Simulation summary

r2SCAN on HSE06 geometries predicts that Mn on the Si site in 3C-SiC (3C polytype, charge +1, spin 1, about Td symmetry, nucleus: Si with 4 C at 1.88 to 1.91 Å, 3.1 Å from the atom with the most spin, mean of 12 alike) (remark: may be spin-contaminated; the isotropic part lacks core polarization) has an isotropic ²⁹Si hyperfine coupling a of -15.0 MHz and an axial ²⁹Si hyperfine coupling b (A∥ = a + 2b) of -1.24 MHz.